Simulation summary

Crystal & System & Theory & Remark & Ordinary Hall coefficient R0 at 295 K in a weak field parallel to a (negative for electron-like carriers) [×10⁻¹⁰ m³/C] & Ordinary Hall coefficient R0 in the low-field limit (T = 295 K, H ∥ c, negative for electrons) [×10⁻¹⁰ m³/C] & low-field ordinary Hall constant at 295 K, averaged over field directions (positive if hole-like) [×10⁻¹⁰ m³/C] \\
\hline
D1a WNi4 & r2SCAN lattice parameters and atomic positions & HSE06 + Boltzmann transport with a constant relaxation time & the same calculation in r2SCAN missed its lab check on Hall coefficients for a constant mean free path & 2.44 & 1.13 & 2.01 \\